Calculated properties

At the r²SCAN+U level, CuNiO₈S₂ (space group P2₁/c) shows a single-crystal elastic constant C44 of 53.3 GPa, a single-crystal elastic constant C55 of 52.0 GPa, a single-crystal elastic constant C66 of 52.2 GPa, a single-crystal elastic constant C15 of -20.8 GPa, a single-crystal elastic constant C25 of -4.8 GPa and a single-crystal elastic constant C35 of -22.6 GPa.
According to DFT-r2SCAN, AlMgY₃ (space group Cmcm) has a single-crystal elastic constant C44 of 57.6 GPa, a single-crystal elastic constant C55 of 24.4 GPa and a single-crystal elastic constant C66 of 56.9 GPa.
According to r²SCAN+U, Ni₂O₄Si (space group Pnma) has a hole effective mass along b of 2.9 mₑ and a hole eff. mass (a direction) of 28 mₑ.
According to DFT-r2SCAN, Mg8Cu2Au (space group C2/m) has an ε_2 at 0.5 eV excluding the intraband (Drude) term of 101, an ε_2 at 0.75 eV excluding the intraband (Drude) term of 54, an ε_2 at 1 eV excluding the intraband (Drude) term of 34, an ε_2 at 1.25 eV excluding the intraband (Drude) term of 30, an ε_2 at 1.5 eV excluding the intraband (Drude) term of 32 and an ε_2 at 2 eV excluding the intraband (Drude) term of 15.
According to DFT-r2SCAN, CoLa₄Pd (space group C2/c) has a mean atomic volume of 30.3 Å3/atom.
At the r²SCAN shifted to the HSE06 gap level, EuHfO3Cl (space group C2/m) shows a photon energy hν at the 1 per micron onset of direct absorption of 3.14 eV, a computed E_onset − E_g of 0.00 eV, a photon energy hν at the 10 per micron onset of direct absorption of 3.31 eV, an α at 589 nm (direct transitions only) of 0.00 per μm and an ideal solar cell efficiency for a 0.5 μm thick absorber with direct absorption only of 3.1 %.
According to DFT-r2SCAN, AlPt₄Si₃Zr₂ (space group P4̄m2) has an ε_2 at 0.5 eV excluding the intraband (Drude) term of 45, an ε_2 at 0.75 eV excluding the intraband (Drude) term of 34, an ε_2 at 1 eV excluding the intraband (Drude) term of 27, an ε_2 at 1.25 eV excluding the intraband (Drude) term of 25, an ε_2 at 1.5 eV excluding the intraband (Drude) term of 23 and an ε_2 at 2 eV excluding the intraband (Drude) term of 20.
At the DFT-r2SCAN level, IrPd₂Te₄ (space group C2/m) shows a DOS at E_F with SOC of 0.50 per eV per atom.
At the r²SCAN+rVV10 level, Ca2YTe3 (space group Immm) shows an E_f of -1.78 eV atom⁻¹.
According to DFT-r2SCAN, AuBiGd₂O₆ (space group P1̄) has a mean atomic volume of 14.4 Å3/atom.
According to DFT-r2SCAN, F₈K₃Li₂Zn (space group C2/m) has an electron DOS mass m_de of 16 mₑ, a N_c at 300 K of 1.5e+21 per cm³, a splitting between the lowest CB and the next like-spin CB of 0.00 eV, a DOS effective mass m*_DOS (holes) of 27 mₑ, a N_V (300 K) of 3.5e+21 per cm³ and an energy offset ΔE to the next same-spin valence band of 0.00 eV.
According to r²SCAN+U+rVV10, C₃H₃LiMnO₆ (space group P2₁3) has a bulk modulus of 18 GPa.
According to DFT-r2SCAN, GaMg₂RuSr (space group P4/mmm) has an E_f of -0.20 eV atom⁻¹.
At the r²SCAN+rVV10 level, F₄Xe (space group P2₁/c) shows a closest Xe–F contact distance of 1.96 Å.
According to r²SCAN+rVV10 shifted to the HSE06 gap, HgS₄Tl₂U (space group P2/m) has a computed E_onset − E_g of 0.16 eV, a photon energy hν at the 10 per micron onset of direct absorption of 1.98 eV, an α at 589 nm (direct transitions only) of 10 per μm and an ideal solar cell efficiency for a 0.5 μm thick absorber with direct absorption only of 29.3 %.
According to r²SCAN+rVV10, AlK₃Se₃ (space group P2₁/c) has an E_hull of 0.0 meV per atom, an E_coh per atom of 3.48 eV atom⁻¹ and a density ρ of 2.99 g/cm^3.